We ran PBEsol on RbK4BH4 (P-4m2) and found that its atomic volume is 37 Å3/atom.
When orthorhombic Nb2O7Te (#19) is calculated with r2SCAN, of the electrons alone, at long wavelengths, the optical birefringence is 0.047 and the refractive index is 2.277.